orthorhombic CdAl₄As₄Se (space group Imm2), (100)-oriented surface / r²SCAN / surface energy γ: 0.75 J/m²
hexagonal W₂GaC (space group P6₃/mmc), (10-10)-oriented surface / r²SCAN / surface energy γ: 1.60 J/m²
monoclinic GdPdSi₃ (space group P2/m), (110)-oriented surface / r²SCAN+rVV10 / surface energy γ: 1.44 J/m²
monoclinic Mg₂Ge₂SbP₃ (space group C2), (001)-oriented surface / r²SCAN / surface energy γ: 0.68 J/m²
hexagonal La2O3 (space group P-3m1), (01-11) surface / r²SCAN+rVV10 / surface energy γ: 0.94 J/m²
monoclinic SmMoO₄F (space group P2₁/c), (100)-oriented surface / r²SCAN / surface energy γ: 0.56 J/m²
tetragonal Y₂Zr₃Si₄ (space group P4₁2₁2), (103)-oriented surface / r²SCAN / surface energy γ: 1.82 J/m²
cubic Ru₃Si₇ (space group Im-3m), (321)-oriented surface / PBEsol / surface energy γ: 1.72 J/m²
tetragonal Hf₂Ni₂Rh₄B (space group I4/mmm), (101)-oriented surface / r²SCAN / surface energy γ: 2.40 J/m²
orthorhombic Sr₂Ni₅Zn₅ (space group Cmmm), (201)-oriented surface, spin polarization neglected / r²SCAN / surface energy γ: 1.23 J/m²
orthorhombic FeCoB (space group Fmmm), (113)-oriented surface / r²SCAN / surface energy γ: 2.64 J/m²
hexagonal PrAuCd (space group P-62m), (0001)-oriented surface / r²SCAN / surface energy γ: 1.05 J/m²
rhombohedral Rh₂Pd₃ (space group R-3m), (0001)-oriented surface / PBEsol / surface energy γ: 1.61 J/m²
monoclinic LiCdGaS₃ (space group Cm), (51-2)-oriented surface / r²SCAN / surface energy γ: 0.52 J/m²
Hf3TaN2 (space group Cmcm), (112) surface / r²SCAN / surface energy γ: 2.50 J/m²
Ba2Sc2O5 (space group Ima2), (211) surface / r²SCAN / surface energy γ: 0.95 J/m²